crystal & symmetry & measured & functional & remark & formation energy [eV/atom] \\
\hline
Cd3Hg2STe4 & R3m & - & PBEsol & - & -0.30 \\
Zr$_{4}$AuGe (zirconium gold germanide) & I422, #97 & - & OFR2 & - & -0.55 \\
K2SrSiO4 & I-42m & - & MACE-MPA-0 (machine-learned potential) & - & -2.43 \\
HfZr2CN2 & I4mm & - & rMS-RPBEl & doubtful: it includes the strain energy of another functional's geometry & -1.44 \\
Cd2Hg2ZnSe5 & R3m & - & LDA & - & -0.40 \\
Sc$_{2}$InAlN$_{4}$ (scandium indium aluminum nitride) & R3m, #160 & - & r2SCAN & - & -1.38 \\
SSe$_{2}$Zn$_{3}$ & Cmc2$_{1}$, #36 & - & PET-MAD-S 1.6 (machine-learned potential) & - & -0.91 \\
intermetallic Au$_{2}$Cu$_{3}$ & I4/mmm, #139 & - & SevenNet-0 (machine-learned potential) & - & -0.01 \\
BeCdSn$_{2}$P$_{4}$ (beryllium cadmium tin phosphide) & I$\bar{4}$, #82 & - & r2SCAN & - & -0.21 \\
SrO2 & C2/c & SrO2 (tetragonal, I4/mmm): formation enthalpy -633.5 kJ/mol (298 K) & RPA@r2SCAN & - & -2.16 \\
Cu$_{3}$Ge (copper germanide) & Pm$\bar{3}$m, #221 & - & HSE06 & doubtful: it includes the strain energy of another functional's geometry & -0.01 \\
intermetallic MgMoIr$_{2}$ & P4/mmm, #123 & - & r2SCAN & - & -0.36 \\
Mg$_{2}$Zr$_{3}$O$_{8}$ (magnesium zirconium oxide) & C2/m, #12 & - & r2SCAN+D3(BJ)-ATM & doubtful: it includes the strain energy of another functional's geometry & -3.35 \\
TiTa$_{4}$NbC$_{6}$ (titanium tantalum niobium carbide) & P3m1, #156 & - & PBEsol & - & -0.73 \\
Ca$_{2}$LiNS & P4/mmm, #123 & - & PBEsol+D3 & - & -1.55 \\
TlCdFI2 & P21/m & - & rVV10 & - & -1.30 \\
ZrTaSnTe$_{6}$ (zirconium tantalum tin telluride) & P3m1, #156 & - & r2SCAN & doubtful: it includes the strain energy of another functional's geometry & -0.49 \\
intermetallic Ru$_{3}$PdAl$_{4}$ & Im$\bar{3}$m, #229 & - & r2SCAN & - & -0.83 \\
Ba2YZrO6 & C2/m & - & MS-B86bl & doubtful: it includes the strain energy of another functional's geometry & -2.94 \\
MgHg$_{3}$Te$_{4}$ (magnesium mercury telluride) & R3m, #160 & - & r2SCAN & - & -0.41 \\
Ge$_{7}$Si & P$\bar{4}$m2, #115 & - & optB86b-vdW & - & 0.01 \\
TiSnO$_{4}$ (titanium tin oxide) & I$\bar{4}$m2, #119 & - & r2SCAN & - & -2.52 \\
ILi$_{6}$O$_{5}$Sb & F$\bar{4}$3m, #216 & - & r2SCAN & - & -1.84 \\
NSeTiZr & R3m, #160 & - & AM05 & - & -1.48 \\